Calculated properties

We ran HSE on oxygen vacancy near the HfSiO4/Si(001) interface (2.7 Å into the amorphous HfSiO4 from interface 1, the upper (001) face of Si against HfSiO4, at a site bonded to 2 Hf + 1 Si) (remark: one site in one model; one charge is only metastable; includes a wider rearrangement of the stack; not converged with the cell's size; a lower structure may be missing; this method missed its lab check; includes rebonding) and found that its mass-weighted displacement ΔQ between the charge states (+2/+1) is 7.4 amu^½ Å.
When In on Si's site next to Te on Si's site in diamond cubic Si (space group Fd-3m) (net spin 0 μB at charge +1 and 1 μB at charge 0) is calculated with HSE (remark: depends on the cell's size), the mass-weighted displacement ΔQ between the charge states (+1/0) is 1.22 amu^½ Å and the largest displacement of an atom between the charge states (+1/0) is 0.07 Å.
We ran HSE on interstitial O near the interface of Al2O3 on cation-terminated In0.5Ga0.5As(001) (6.0 Å into the In0.5Ga0.5As from interface 2, the lower cation-terminated (001) face of In0.5Ga0.5As against Al2O3, bonded to 1 As + 1 Ga + 1 In at charge +2, bonded to 2 Ga + 2 In at charge -2) (remark: one site in one model; one charge is only metastable; its depth differs with its charge; this method missed its lab check; includes rebonding) and found that its mass-weighted displacement ΔQ between the charge states (0/-2) is 16.1 amu^½ Å.
We ran HSE on Zn_Si near the a-SiO2/a-InGaZnO4 interface (1.0 Å into the amorphous SiO2 from interface 1, at a site bonded to 4 O) (remark: one site in one model; includes a wider rearrangement of the stack; involves a charge at which the stack's own anions bond to each other; not converged with the cell's size; this method missed its lab check; includes rebonding) and found that its mass-weighted displacement ΔQ between the charge states (+2/+1) is 11.5 amu^½ Å.